P6/mmm TaB2(0001) on P21/c LaTaO4(100)
functional: r2SCAN+rVV10 with HSE06 band edges
remark: this method failed a lab check: a barrier's change between two metals on one substrate
n-type Schottky barrier: 0.22 eV
p-type Schottky barrier: 4.78 eV

3C-SiC(001)–NiB interface
functional: r2SCAN with HSE06 band edges
remark: this method failed its lab check
n-type Schottky barrier: 0.55 eV
p-type Schottky barrier: 1.68 eV